Simulation summary

Task: estimate the HISS result for oxygen interstitial near the heterointerface of an amorphous Al2O3 film on amorphous In3GaZn2O8 (d = 6.2 Å from interface 2 (a-In3GaZn2O8 side), In_1O_2 neighbour shell at q = +2, In_2Zn_1 at q = -2) (remark: one site in one model; a metastable level in HSE06; the defect moves or rebonds away from this site; not converged with the cell's size; its depth differs with its charge; the same calculation in HSE06 missed its lab check).
Answer: thermodynamic charge-state transition energy (-1/-2) measured from the valence band top of amorphous In3GaZn2O8 1.94 eV

Task: estimate the DFT-r2SCAN result for an O vacancy with 2 N in place of 2 O beside it near the interface of amorphous HfO2 on amorphous In3GaZn2O8 (0.5 Å into the amorphous In3GaZn2O8 from interface 1) (remark: one site in one model; the glass itself may hold the carrier; involves a charge at which two N have bonded as N2 or its anion; the defect moves or rebonds away from this site; the same calculation in HSE06 missed its lab check).
Answer: thermodynamic charge-state transition energy (+6/+5) measured from the valence band top of amorphous In3GaZn2O8 0.84 eV